DFT results

crystal, space group, method, remark, E_form [eV atom⁻¹]
BaSrMgS2I2, Cmmm, r2SCAN meta-GGA, -, -2.09
monoclinic AuAs3O6, "P2/m, No. 10", DFT (PBEsol), doubtful, -0.73
rhombohedral Hf2Zr2NbN5, "R-3m, No. 166", HSE06 hybrid DFT, -, -1.67
trigonal Hf2Ta3N4, "P-3m1, No. 164", DFT (PBEsol), -, -1.39
hexagonal NaScAsH, "P6_3mc, No. 186", DFT (PBEsol), -, -0.56
rhombohedral Ca2Co3Ag, "R-3m, No. 166", MACE-MPA-0 (machine-learned potential), -, 0.09
monoclinic K2LiYb3S6, "C2/m, No. 12", r2SCAN meta-GGA, doubtful, -1.83
orthorhombic Sr2LiAgP2, "Pmm2, No. 25", PET-MAD-S 1.6 (machine-learned potential), -, -0.97
tetragonal zirconium germanate, "P-4m2, No. 115", SCAN, doubtful: it includes the strain energy of another functional's geometry, -2.57
Ti3Ru2In3, P-62m, DFT (PBEsol), -, -0.34
monoclinic Co2CuSn4, "C2/m, No. 12", r2SCAN+rVV10, doubtful: it includes the strain energy of another functional's geometry, 0.30
monoclinic AgCu2Sn5, "Cm, No. 8", HSE06 hybrid DFT, -, 0.12
orthorhombic MgCdPt4Ga2, "Cmmm, No. 65", MACE-MPA-0 (machine-learned potential), -, -0.58
orthorhombic vanadium monoselenide, "Pnma, No. 62", DFT (PBEsol), -, -0.65
tetragonal PbClI, "P4/nmm, No. 129", DFT-LDA, doubtful: it includes the strain energy of another functional's geometry, -1.13
tetragonal RhCo3Ni2Ga6, "I4/mmm, No. 139", MACE-MPA-0 (machine-learned potential), -, -0.36